SSeW in P-6m2, -0.5% (0001) biaxial strain
functional: DFT (LDA)
orientationally averaged effective hole mass (harmonic average): 0.774 m_0

Kr in Fm-3m
functional: HSE06+D3
calculated minimum direct band gap: 8.651 eV
experimental value: Kr (solid, Fm-3m): band gap = 11.6 eV (single crystal)